Y2B3C2 in Cmmm, r2SCAN structure, axes a < c < b by LAK + Boltzmann transport with a constant mean free path (remark: not checked against measurements) -> transverse orbital magnetoresistance Δρ/ρ (averaged over three axes, with field times mean free path at 100 T nm) 0.95 %, transverse orbital magnetoresistance Δρ/ρ (averaged over three axes, with field times mean free path at 1000 T nm) 32 %, longitudinal orbital magnetoresistance Δρ/ρ (averaged over three axes, with field times mean free path at 100 T nm) 0.47 %, longitudinal orbital magnetoresistance Δρ/ρ (averaged over three axes, with field times mean free path at 1000 T nm) 10 %
orthorhombic Rh5Ga2As in Pbam, r2SCAN structure, axes c < a < b by r2SCAN + spin-orbit coupling + Boltzmann transport with a constant mean free path (remark: not checked against measurements) -> transverse orbital magnetoresistance Δρ/ρ (averaged over three axes, with field times mean free path at 100 T nm) 2.6 %, transverse orbital magnetoresistance Δρ/ρ (averaged over three axes, with field times mean free path at 1000 T nm) 72 %, longitudinal orbital magnetoresistance Δρ/ρ (averaged over three axes, with field times mean free path at 100 T nm) 0.94 %, longitudinal orbital magnetoresistance Δρ/ρ (averaged over three axes, with field times mean free path at 1000 T nm) 19 %
orthorhombic BaIn2 in Imma, r2SCAN structure, axes a < b < c by r2SCAN + Boltzmann transport with a constant mean free path (remark: not checked against measurements) -> transverse orbital magnetoresistance Δρ/ρ (averaged over three axes, with field times mean free path at 100 T nm) 4.2 %, transverse orbital magnetoresistance Δρ/ρ (averaged over three axes, with field times mean free path at 1000 T nm) 140 %, longitudinal orbital magnetoresistance Δρ/ρ (averaged over three axes, with field times mean free path at 100 T nm) 2.0 %, longitudinal orbital magnetoresistance Δρ/ρ (averaged over three axes, with field times mean free path at 1000 T nm) 33 %
C14 Laves phase Na2Ba, r2SCAN structure by r2SCAN + spin-orbit coupling + Boltzmann transport with a constant mean free path (remark: not checked against measurements; a lower, magnetic state may exist) -> transverse orbital magnetoresistance Δρ/ρ (averaged over three axes, with field times mean free path at 100 T nm) 6.2 %, transverse orbital magnetoresistance Δρ/ρ (averaged over three axes, with field times mean free path at 1000 T nm) 120 %, longitudinal orbital magnetoresistance Δρ/ρ (averaged over three axes, with field times mean free path at 100 T nm) 2.3 %, longitudinal orbital magnetoresistance Δρ/ρ (averaged over three axes, with field times mean free path at 1000 T nm) 23 %